| Compound | Case | Theory | Result |
|---|---|---|---|
| transition state of the first step in aqueous-phase Ga-N cleavage of the GaN model compound Ga(NH2)2(NH3)-NHGa(NH2)2(NH3) by F⁻ | 3 further explicit waters, etchant at 1 mol/L, a path on which the metal first binds the new group; at this point: Ga-F forms | B3LYP-D4/C-PCM | length of the Ga–N bond to the leaving group 2.035 Å; magnitude of the unstable-mode frequency 104 1/cm; gallium–fluorine separation along the forming bond 2.464 Å; bond angle between the attacking and departing groups 77 ° |
| the intermediate in the aqueous cleavage of the Ga-N bond of GaF2(H2O)-NHGa(OH)2(H2O) (a cluster model of GaN) by HF | 3 further explicit waters, etchant at 1 mol/L, a path on which the metal first binds the new group; at this point: with the bond whole and a new group other than water on the metal | B3LYP-D4/C-PCM | length of the Ga–N bond to the leaving group 1.971 Å |